Calculated properties

isolated Ni atom adsorbed at the B-type ledge of Ag(111) (triangular microfacet geometry) by transition-state theory on PBEsol with r2SCAN+rVV10's prefactor (remark: the same calculation in r2SCAN+rVV10 missed its lab check on barriers) -> rate per path of descending the step by a hop (25 °C) 48 s⁻¹, rate per path of descending the step by a hop (100 °C) 6700 s⁻¹, rate per path of descending the step by a hop (250 °C) 1.9e+06 s⁻¹, rate per path of descending the step by a hop (400 °C) 4.3e+07 s⁻¹